Calculated properties

| Formula | Symmetry | Method | Remark | Formation energy [eV/atom] |
|---|---|---|---|---|
| NbWGe | P-62m | HSE06 hybrid DFT | doubtful: it includes the strain energy of another functional's geometry | -0.3 |
| tetragonal SnIn2MgAs4 | I-42m, no. 121 | HSE06 hybrid DFT | - | -0.4 |
| Ca2ScS3 | P-3m1 | HSE06 hybrid DFT | - | -2.2 |
| monoclinic ordered In0.25Al0.75P0.75As0.25 | Pm, no. 6 | DFT-LDA | - | -0.5 |